Computed values

compound  symmetry  system  theory  remark  result
hexagonal Sc₂NS  No. 194  (112̄0)-oriented surface, t_film = 8.3 Å  r2SCAN meta-GGA  -  nearest-neighbor distance averaged over all atoms 2.250 Å; film thickness (nucleus to nucleus) 7.585 Å; smallest interatomic separation 2.115 Å
cubic AgPdSrBa  No. 216  neutral Ba vacancy, 32-atom host supercell  rev-vdW-DF2  -  DOS near EF (about ±0.4 eV) 0.450 states/eV per atom
hexagonal BiPtBa  No. 187  La at the Ba position, 1 out of 8  HSE06 hybrid DFT  doubtful  DOS near EF (about ±0.4 eV) 0.475 states/eV per atom
orthorhombic NbTiSi₄  No. 22  -  r2SCAN meta-GGA  -  volume per atom 14.3 A^3/atom
monoclinic AgNaRbSb  No. 11  neutral Ag-on-Sb antisite defect, 32-atom host supercell  MS-PBEl  -  calculated occupied-unoccupied gap 0.000 eV
orthorhombic Pt₂LaGe  No. 62  (100)-oriented surface, t_film = 3.8 Å  HSE06 hybrid DFT  doubtful: it includes the strain energy of another functional's geometry  E_surf 1.22 J/m²
In5P4Sb  Cm  (010) surface, 6.4 Å film  DFT (PBEsol)  -  CBM depth below vacuum 4.63 eV
SrCu4As2  P42/mnm  -  HSE12s  -  DOS near EF (about ±0.4 eV) 0.144 states/eV per atom
hexagonal Ga₂CuTi₆  No. 189  neutral Ti vacancy (12-fold site), 27-atom host supercell  r2SCAN+D3(BJ)-ATM  -  DOS near EF (about ±0.4 eV) 1.107 states/eV per atom
trigonal SnAl₂Ba₃O₉  No. 164  -  MACE-MPA-0 (machine-learned potential)  -  K0 130 GPa
trigonal Ga₃CoLa₃Ge₂  No. 157  neutral Ga self-interstitial, 27-atom host supercell  HSE06 hybrid DFT  -  DOS near EF (about ±0.4 eV) 0.287 states/eV per atom; spin polarisation near the Fermi level 3.07 %; total spin moment per cell 4.028 μB; largest atomic spin magnetic moment 1.687 μB
orthorhombic Al₂Ag₂Sr  No. 67  Ge at the Al position (4-fold site), 1 out of 12  r2SCAN meta-GGA  -  length of lattice vector a 6.327 Å; lattice parameter b 6.326 Å; unit-cell edge length c 10.98 Å; average bond length at the dopant site (4 nearest neighbors) 2.695 Å; ΔV/V (per-atom volumes) -0.037 %
trigonal Bi₂La₃S  No. 164  C at the S position, 1 out of 4  HSE06 hybrid DFT  -  energy of substitution 5.09 eV
Ru3Rh2Co7  P3m1  -  DFT (PBEsol)  -  formation energy from the elements 0.10 eV/atom
trigonal ordered InP₀.₅Sb₀.₅  No. 156  neutral In vacancy (site 5 of 6), 36-atom host supercell  AM05  doubtful  total spin moment per cell 0.001 μB; largest atomic spin magnetic moment 0.000 μB
tetragonal ordered Ga₀.₅Al₀.₅Sb  No. 122  -  DD-PBE0  -  calculated widest DOS gap near the Fermi level EF 1.138 eV; calculated occupied-unoccupied gap 1.138 eV